DD-RSH-CAM predicts that P_O in yttrium aluminum garnet (Y3Al5O12) (remark: the host's gap may be too wide; this method missed its lab check) has a (1+/3+) defect level above the top of the valence band of 4.32 eV, a (1+/3+) defect level below the bottom of the conduction band of 3.77 eV, a (1−/1+) defect level above the top of the valence band of 4.94 eV and a (1−/1+) defect level below the bottom of the conduction band of 3.15 eV.
DD-PBE0 on r²SCAN+rVV10 geometries gives perovskite SrHfO3 with 2 substitutional Al_Hf and 1 V_O in 8 formula units (lowest arrangement found, stress-free, space group Amm2) (remark: not checked against measurements) a calculated bandgap energy of 5.5 eV.
LAK ΔSCF on r²SCAN geometries predicts that a Ga atom (neighbours O at 1.87, 1.90, 1.93, 1.95 and 2.11 Å; nearest metal Zn at 3.03 Å) in a-InGaZnO (In:Ga:Zn = 3:1:2) (undefected host, quenched structure no. 1) (remark: not checked against measurements; a learned potential made the glass) has a Ga 2p binding energy relative to the average for gallium in the defect-free film of -0.21 eV.
optB88-vdW//r²SCAN+rVV10 gives the reaction MoCl5 → MoCl4* + Cl* at a full inhibitor layer of diethyl disulfide (bound by Et2S2 → 2 C2H5S*; 2.7 per nm²), less one molecule per cell, on W (110), bare (in-plane cell area 1.48 nm²) (remark: not checked against measurements; the inhibitors move aside, over an unknown barrier) a reaction energy with the products still adsorbed, referenced to the separated reactants of -5.64 eV.
HSE06 on r²SCAN geometries gives an O atom (bonded to 1 In, 1 Ga and 1 Zn; 3.21 Å from the defect) at an O vacancy holding one H (charge -1; as H on metal; the missing O was bonded to 1 Ga and 3 Zn; nearest metals Ga at 1.8 Å, Zn at 1.9 Å, Zn at 2.2 Å, Zn at 2.6 Å and Zn at 3.3 Å) in a-InGaZnO (In:Ga:Zn = 1:3:6) (remark: such values missed their lab check; a learned potential made the glass; metals trap two of the electrons, and in HSE06 such forms are almost never as stable as charge +1) a C_Q(¹⁷O) of 5.61 MHz.
rev-vdW-DF2 gives the SiHOC(CH3)(CHC(CH3)(O)) adsorbate on Ir(111) a net Bader charge of the adsorbate of 0.60 e, a ΔWF on adsorption, 1.03 nm² per adsorbate of -0.96 eV and a highest adsorbate normal-mode frequency (harmonic approximation) of 3052 cm⁻¹.
DD-PBE0 on HSE06 geometries predicts that the (H_i + V_N) complex in β-trisilicon tetranitride (charge -1, spin 1/2, on the N site with 3 Si at a mean 1.74 Å, about C1 symmetry, nucleus: Si with 1 H at 1.58 Å and 3 N at 1.74 to 1.77 Å, with the most spin) (remark: this charge is never the stable one; the isotropic part lacks core polarization) has a ²⁹Si isotropic hyperfine coupling constant of -525 MHz and a ²⁹Si anisotropic hyperfine parameter b (with A∥ = a + 2b) of -32.1 MHz.
B2GP-PLYP-D3(BJ)//ωB97X-D3(BJ) predicts that the gas-phase dissociation SeH(iPr) → SeH + iPr (remark: not checked against measurements) has a BDE(0 K) of 2.52 eV.
ωB97M-V//r²SCAN+rVV10 predicts that Bi(OtBu)3 adsorbed on α-cristobalite SiO2(101) with 4.9 single silanols per nm² (adsorbed as the whole molecule, 0.61 per square nanometre) (remark: the same calculation in r2SCAN+rVV10 missed its lab check) has an adsorption energy, defined as E(adsorbate/surface) − E(surface) − E(free adsorbate) of -1.70 eV.
B3LYP-D4/C-PCM with no outer waters predicts that aqueous-phase [IrCl3(H2O)3] (octahedral structure, 2S + 1 = 1) has a d(O–H) of the most positively charged hydrogen of 0.975 Å, a ZPVE of 212.2 kJ/mol and a coordination number of the Ir center of 6.
r²SCAN+rVV10 predicts that the reaction Ti(NMe2)4 → Ti(NMe2)3* + NMe2* (Ti(NMe2)4 = tetrakis(dimethylamido)titanium) on Ru (0001), bare (in-plane cell area 1.01 nm²) has a Bader charge of the reacting Ru atom at the transition state of -0.08 e, a Bader charge of the reacting Ti atom at the transition state of 1.86 e and a Bader charge of the reacting N atom at the transition state of -1.13 e.
rev-vdW-DF2 with spin-orbit coupling gives a 4-layer stack of InSe in AbbA BccB CbbC BaaB stacking (sites lettered from the bottom, anions in capitals) (remark: not checked against measurements) a calculated bandgap energy of 0.6 eV.
CCSD(T)//ωB97X-D3(BJ) predicts that the gas-phase ion-pair formation e⁻ + Sc(OH)3 → Sc(OH)2⁺ + OH⁻ + e⁻ (remark: not checked against measurements) has a minimum energy thermochemically required for the reaction at 0 K of 9.83 eV.
r²SCAN gives Si at the coincidence interface of Ir(111) with N-terminated TiN(111) (substituting on the most compressed Ir site, one solute atom per 1.02 nm², matched at 16:13 surface cells, rotated by 13.9°, TiN strained by 0.8% and 0.8%) (remark: not checked against measurements; an idealized interface, with no sites tried inside the TiN) an E_seg relative to a substitutional site in bulk Ir (negative if bound) of -0.65 eV.
r²SCAN predicts that Ca-doped polar orthorhombic ZrO2 (Pca2₁) with Ca on 3.12% of cation sites and charge-compensating vacancies on 1.56% of O sites (in-plane cell vectors of the polar phase's (001) plane scaled by +1% biaxial strain, own orientation of lowest energy, one special quasi-random Zr31CaO63 cell) (remark: not checked against measurements) has a calculated bandgap energy (counting any defect levels) of 4.0 eV.
r²SCAN predicts that an O atom (bonded to 3 In and 1 Zn; 3.29 Å from the defect) at an O vacancy (charge 0; the missing O was bonded to 4 In; nearest metals In at 1.8 Å, In at 2.0 Å, In at 2.8 Å, In at 2.8 Å and In at 3.7 Å) in a-InZnO (In:Zn = 5:1) (remark: such values missed their lab check; a learned potential made the glass; the structure isn't a minimum in HSE06; it may ionize in a larger cell; includes a lasting rearrangement of the glass) has a C_Q(¹⁷O) of 3.95 MHz and a quadrupole asymmetry parameter η of 0.81.
ωB97X-D3(BJ) predicts that gaseous SnMe(NMe2)3⁺ (doublet, cation of: tris(dimethylamido)(methyl)tin) has a Sn–C distance (center to ligand) of 2.103 Å, a distance from the Sn centre to the nearest ligand N atom of 1.962 Å, a longest Sn(center)–N(ligand) distance of 2.212 Å, a smallest C–Sn–N bond angle of 102 deg, a largest C–Sn–N bond angle of 125 deg and a smallest angle between two Sn–N bonds at the same Sn atom of 94 deg.
r²SCAN with half a core hole predicts that an O atom (neighbours Ga at 1.84 Å (which has 3 O), Zn at 1.95 Å (4 O), In at 2.16 Å (6 O); 3.06 Å from the defect) at an O vacancy (charge 0; the missing O was bonded to 1 In, 2 Ga and 1 Zn; nearest metals Ga at 1.7 Å, Zn at 1.8 Å, In at 2.4 Å, Ga at 2.5 Å and Ga at 3.4 Å) in underdense amorphous InGaZnO4 of density 5.53 g/cm³ (smeared by 1 eV, energy axis anchored to the peak position measured for ZnO) (remark: such values missed their lab check; a learned potential made the glass) has a leading-edge position of the O K-edge XAS at σ_abs = 0.25 Mb of 530.96 eV, a center of gravity of the O K-edge absorption from 528 to 548 eV of 539.03 eV, an O K-edge XANES peak energy (peak 1 of 3) of 532.7 eV, a position of the 2nd of 3 oxygen K-edge absorption peaks of 537.2 eV and a photon energy at the 3rd of 3 O K-edge absorption maxima of 541.6 eV.
RPBE//rev-vdW-DF2 gives deposition of solid Mo from gaseous MoCl4 and HCOOH by MoCl4 + 2 HCOOH → Mo + 2 CO2 + 4 HCl, with all other species gaseous (remark: this method missed its lab check, putting depositions too far uphill) a reaction energy from total electronic energies of 0.46 eV, a reaction Gibbs energy at 200 °C with all gaseous species at partial pressures of 1 bar of -1.54 eV, a reaction Gibbs energy at 300 °C with all gaseous species at partial pressures of 1 bar of -1.88 eV and a reaction Gibbs energy at 400 °C with all gaseous species at partial pressures of 1 bar of -2.23 eV.
a collision-limit estimate on ωB97M-V//PBE0-D3(BJ) gives the gas-phase reaction SiF3(dmae) → SiF3 + dmae (dmae: 2-dimethylaminoethoxo) (remark: not checked against measurements) a maximum possible log10 k∞ at 200 °C, k∞ in s⁻¹ of -39.6, a maximum possible log10 k∞ at 300 °C, k∞ in s⁻¹ of -29.0 and a maximum possible log10 k∞ at 400 °C, k∞ in s⁻¹ of -21.6.
binary-encounter-Bethe (BEB) theory on Hartree-Fock orbitals with an ωB97M-V threshold predicts that gaseous GeH2(NCMe) (name: (acetonitrile)dihydridogermanium) (remark: not checked against measurements) has an electron-impact ionisation rate coefficient for Maxwellian electrons at kT = 2 eV of 1e-15 m³/s, an electron-impact ionisation rate coefficient for Maxwellian electrons at kT = 3 eV of 5.4e-15 m³/s, an electron-impact ionisation rate coefficient for Maxwellian electrons at kT = 5 eV of 2.4e-14 m³/s and an electron-impact ionisation rate coefficient for Maxwellian electrons at kT = 10 eV of 9.7e-14 m³/s.
PBEsol (partly with r²SCAN force constants) + T-matrix and Boltzmann transport gives Mg on B's site in zinc-blende BP (space group F-43m) (charge -1, no free-carrier scattering, 1e20 defects/cm³) (remark: the same calculation in r2SCAN missed its lab check on dopants that give free carriers) an average phonon-defect scattering rate at 1.5 THz due to force-constant changes only of 0.18 ns⁻¹, an average phonon-defect scattering rate at 2 THz due to force-constant changes only of 0.59 ns⁻¹, an average phonon-defect scattering rate at 3 THz due to force-constant changes only of 4.1 ns⁻¹, an average phonon-defect scattering rate at 4 THz due to force-constant changes only of 130 ns⁻¹, an average phonon-defect scattering rate at 6 THz due to force-constant changes only of 130 ns⁻¹ and an average phonon-defect scattering rate at 8 THz due to force-constant changes only of 140 ns⁻¹.
r²SCAN+rVV10 predicts that V- and N-doped o-Hf0.5Zr0.5O2 (Pca2₁), V on 6.25% of cation sites and N on 3.12% of anion sites (stress-free, single Hf15Zr15V2O62N2 special quasirandom structure, collective polarization reversal through the Pbcm intermediate with oxygen crossing the cation planes) (remark: this method missed its lab check; real films switch at far lower fields) has a homogeneous-switching coercive field from the path's steepest slope, forward of 14.5 MV/cm and a backward-switching intrinsic E_c, from the steepest gradient of the energy–polarization path of 14.5 MV/cm.
HSE06 gives the (H_i + P_Si) complex in hafnon (hafnium(IV) silicate) (most favourable atomic arrangement for each defect charge) (remark: the pair may not be bound; not checked against measurements) a (0/2+) defect level above the top of the valence band of 4.26 eV, a pressure coefficient of the (+2/0) charge transition level with respect to the valence band edge of -4 meV/GPa and a pressure coefficient of the (+2/0) transition level relative to the conduction band, as depth below the CBM of 28 meV/GPa.
B3LYP-D4/C-PCM predicts that the first transition state in the aqueous cleavage of the Si-O bond of Si(OH)2-O in the ring Si(OH)2O(Si(OH)2O) (a cluster model of strained SiO2) by HF with H3O⁺ (3 further explicit waters, etchant at 1 mol/L, its parts already together, associative path; at this point: Si-F forms and 2 H transfers) has a Si–O distance to the leaving group of 1.684 Å, a magnitude of the unstable-mode frequency of 138 cm⁻¹, an internuclear distance of the nascent Si–F bond of 2.324 Å and an angle θ between the incipient bond and the bond to the leaving group (LG) of 83 deg.
PBE0-D3(BJ)//ωB97X-D3(BJ) predicts that the reaction SbCl2(NCO)(g) + e⁻ → SbCl2⁺(g) + NCO(g) + 2e⁻ (remark: not checked against measurements) has a minimum energy thermochemically required for the reaction at 0 K of 11.65 eV.
a mean-field microkinetic model on rev-vdW-DF2 (worse than guessing on published processes) gives thermal ALD of Mo3Si on Si-terminated Mo3Si(110) from Mo(C6H6)2, then SiH3Cl (doses: 10 Pa for 2 s then 100 Pa for 10 s, with 5 s purges) (remark: this model missed its lab check; the model has no sink for the precursor's carbon, so any that stays limits growth; no growth of Mo3Si, with solid SiC favoured; that may be false, as this functional puts deposition too far uphill; not yet steady) a net growth per cycle (GPC) of Mo at 200 °C of 0.00 atoms/nm² and a net growth per cycle (GPC) of Si at 200 °C of 0.0094 atoms/nm².
PBEsol gives rutile TiO2 ((001) epi film, 25% of full strain to WO2, SG I-4, ideal rutile axes a ≤ b, single domain, 0 K, const. strain) (remark: the same calculation in r2SCAN+rVV10 missed its lab check; undoped rutile TiO2 comes out much too soft) a mean static dielectric constant ε_0 of 227, a static dielectric constant ε_s normal to the film plane of 381, a static relative permittivity along the a axis of 149, a b-axis static dielectric constant of 149 and a c-axis static dielectric constant of 381.
r²SCAN + T-matrix and Boltzmann transport predicts that P_Sn in rutile tin(IV) oxide (space group P42/mnm, no. 136) (+1 charge state, 1 × 10²⁰ defects per cm³, excluding phonon scattering by free carriers) (remark: this method missed its lab check on dopants that give free carriers; the defect's scattering is probably a little low) has a defect contribution to the mean phonon scattering rate at 1.5 THz of 0.95 ns⁻¹, a defect contribution to the mean phonon scattering rate at 2 THz of 3.1 ns⁻¹, a defect contribution to the mean phonon scattering rate at 3 THz of 31 ns⁻¹, a defect contribution to the mean phonon scattering rate at 4 THz of 67 ns⁻¹, a defect contribution to the mean phonon scattering rate at 6 THz of 100 ns⁻¹ and a defect contribution to the mean phonon scattering rate at 8 THz of 120 ns⁻¹.
ωB97M-V/C-PCM//B3LYP-D4 gives the aqueous reaction in which water, with the aid of H3PO4, breaks the Si-Br bond on post-halogen-etch silicon (modeled as the cluster Si(SiH3)3-Br) (3 additional explicit waters, etchant concentration 1 mol/L, direct mechanism with no adduct formation, alternative to the lowest-energy path located) (remark: this method missed its lab check) a ΔG‡ at 25 °C (maximum rise in G from the reactants or any prior minimum) of 65.2 kJ/mol.
DD-PBE0 on HSE06 geometries predicts that H_i in theta-aluminum(III) oxide (charge 0, spin 1/2, about Cs symmetry, nucleus: O with 3 Al at 1.77 to 1.87 Å, 2.21 Å from the atom with the most spin, mean of 2 alike) (remark: this charge is never the stable one) has an isotropic ¹⁷O HFCC of -39.3 MHz, an electron–nuclear dipolar coupling constant T for ¹⁷O (A∥ = A_iso + 2T) of -7.26 MHz, an e²qQ/h for ¹⁷O of 2.94 MHz and a site spin magnetisation (Voronoi-cell integration) of 0.040 electrons.
r²SCAN predicts that a Ga atom (bonded to 4 O; 3.77 Å from the defect) at interstitial H (charge -1; as a hydroxyl; nearest metals Zn at 2.5 Å, Zn at 2.6 Å, Zn at 2.6 Å, In at 2.9 Å and In at 2.9 Å) in a-InGaZnO (In:Ga:Zn = 5:1:3) (remark: not checked against measurements; a learned potential made the glass; metals trap two of the electrons, and in HSE06 such forms are almost never as stable as charge +1; includes a lasting rearrangement of the glass; without the cell's charged background, about 0.2 eV higher per unit of positive charge; with the core hole its sign may differ) has a Ga 1s binding energy shift without final-state effects, relative to the Ga average in the defect-free film of -0.67 eV and an initial-state Ga 1s core-level binding energy shift relative to the same atom in the defect-free structure of -0.13 eV.